Computed values

## CsRbPdC2 [P3m1]
PET-OMAD-S (machine-learned potential) results
mean atomic volume: 27.0 Å^3/atom

## La4PTe3 [Pm-3m]
PET-OMAD-S (machine-learned potential) results
formation energy from the elements: -1.40 eV/atom

## B2 RhAl, external pressure of 3 GPa
PBEsol results
mean atomic volume: 12.9 Å^3/atom

## yuanjiangite (AuSn), biaxially strained by +1% in the (11-20) plane
PBEsol results
length of lattice vector a: 4.352 Å
c-axis length: 5.596 Å
density: 11.57 g/cm3
⟨dNN⟩: 2.830 Å
shortest Au–X distance (X in the first shell): 2.798 Å
maximum first-shell bond length around gold: 2.864 Å
experiment: unstrained AuSn (NiAs type, P63/mmc): a = 4.31, c = 5.51 Å; unstrained AuSn (δ, NiAs type, P63/mmc): density = 11.74 g/cm³